SiTeS4 [P1] was studied in r2SCAN+rVV10, where its volume equals 27.9 Å³/atom.